Computed values

| Compound | Case | Method | Remark | Result |
|---|---|---|---|---|
| bare rutile TiO2(110) | O atom (in C2H3O2; bonded to C, and to Ti of the surface; one of 2 alike) of reacted acetic acid (split into C2H3O2 (on Ti) and H (on O)), coverage 0.87 per nm² | HSE06 ΔSCF on r²SCAN+rVV10 geometries | not checked against measurements; other products may be lower | chemical shift ΔE$_b$ of the oxygen 1s binding energy relative to oxygen bonded to carbon in AcOH vapour -0.27 eV |
| amorphous Ga-Zn oxide (Ga:Zn = 1:1) | O atom (neighbours Ga at 1.82 Å (which has 4 O), Zn at 1.89 Å (3 O), Ga at 1.89 Å (4 O); 2.89 Å from the defect) at an O vacancy (charge +2; the missing O was bonded to 2 Ga and 2 Zn; nearest metals Ga at 1.9 Å, Zn at 2.2 Å, Zn at 2.3 Å, Ga at 3.3 Å and Zn at 3.6 Å) | r²SCAN ΔSCF | not checked against measurements; a learned potential made the glass; includes a lasting rearrangement of the glass; without the cell's charged background, about 0.2 eV higher per unit of positive charge | XPS chemical shift ΔE$_b$ of the O 1s level relative to its mean in the defect-free film 0.49 eV |
| bixbyite yttrium(III) oxide | (Hf$_{Y}$ + N$_{O}$) complex, charge 0, on the Y site with 6 O at 2.25 to 2.33 Å, atom: O with 1 Hf at 2.12 Å and 3 Y at 2.33 to 2.38 Å, 2.1 Å from the defect | r²SCAN ΔSCF | such values missed their lab check | O 1s core-level shift relative to the perfect crystal 0.20 eV; O 1s initial-state CLS vs. defect-free bulk 0.25 eV; final-state term of the O 1s CLS (referenced to the defect-free bulk) -0.05 eV |
| non-crystalline In–Ga–Zn oxide with [In]:[Ga]:[Zn] = 2:3:1 | O atom (neighbours Ga at 1.83 Å (which has 4 O), Zn at 1.92 Å (4 O), In at 2.09 Å (6 O)), defect-free, quenched sample 7 | HSE06 ΔSCF on r²SCAN geometries | not checked against measurements; a learned potential made the glass | XPS chemical shift ΔE$_b$ of the O 1s level relative to its mean in the defect-free film -0.09 eV |